formula & case & theory & result \\
\hline
gaseous SiOF(OH)⁺ & doublet, cation of: fluoro(hydroxo)oxosilicon & ωB97X-D3(BJ) & minimum Si–O distance between central atom and ligand 1.545 Å; longest Si–O distance from the central atom to a ligand 1.619 Å; silicon–fluorine distance 1.534 Å; minimum F-Si-O angle 116 deg; maximum F-Si-O angle 126 deg; O–Si–O interatomic angle 118 deg \\
gaseous Si(OH)2(OMe)2 & name: dihydroxydimethoxysilane & ωB97X-D3(BJ) & minimum Si–O distance between central atom and ligand 1.627 Å; longest Si–O distance from the central atom to a ligand 1.637 Å; narrowest O–Si–O angle 107 deg; ∠(O–Si–O)_max 115 deg \\
gaseous Si(O)H(OH) & name: hydrido(hydroxo)oxosilicon & ωB97X-D3(BJ) & minimum Si–O distance between central atom and ligand 1.511 Å; longest Si–O distance from the central atom to a ligand 1.620 Å; distance from central Si to ligand H 1.469 Å; minimum H-Si-O angle 105 deg; maximum H-Si-O angle 127 deg; O–Si–O interatomic angle 128 deg \\
gaseous Si(OH)2(OEt)2 & name: diethoxydihydroxysilane & ωB97X-D3(BJ) & minimum Si–O distance between central atom and ligand 1.627 Å; longest Si–O distance from the central atom to a ligand 1.639 Å; narrowest O–Si–O angle 106 deg; ∠(O–Si–O)_max 116 deg \\
gaseous Si(OH)3(OMe)⁺ & doublet, cation of: trihydroxy(methoxy)silane & ωB97X-D3(BJ) & minimum Si–O distance between central atom and ligand 1.593 Å; longest Si–O distance from the central atom to a ligand 1.802 Å; narrowest O–Si–O angle 99 deg; ∠(O–Si–O)_max 118 deg \\
gaseous Si(OMe)3(OCH2CF3) & name: trimethoxy(2,2,2-trifluoroethoxy)silane & ωB97X-D3(BJ) & minimum Si–O distance between central atom and ligand 1.627 Å; longest Si–O distance from the central atom to a ligand 1.641 Å; narrowest O–Si–O angle 106 deg; ∠(O–Si–O)_max 115 deg \\
gaseous Si(OH)2(OMe) & name: dihydroxo(methoxo)silicon & ωB97X-D3(BJ) & minimum Si–O distance between central atom and ligand 1.637 Å; longest Si–O distance from the central atom to a ligand 1.648 Å; narrowest O–Si–O angle 107 deg; ∠(O–Si–O)_max 109 deg \\
gaseous Si(OH)(OEt)3 & name: triethoxy(hydroxy)silane & ωB97X-D3(BJ) & minimum Si–O distance between central atom and ligand 1.630 Å; longest Si–O distance from the central atom to a ligand 1.639 Å; narrowest O–Si–O angle 106 deg; ∠(O–Si–O)_max 116 deg \\